cubic MgYCu<sub>4</sub> (F-43m) | MACE-MPA-0 (machine-learned potential) (remark: without LO-TO splitting) | maximum zone-center phonon frequency (no LO-TO splitting): 224 1/cm
triclinic Ag<sub>2</sub>Zn<sub>2</sub>AlGaTe<sub>6</sub> (P1) | BEEF-vdW | mean atomic volume: 32 Å³ per atom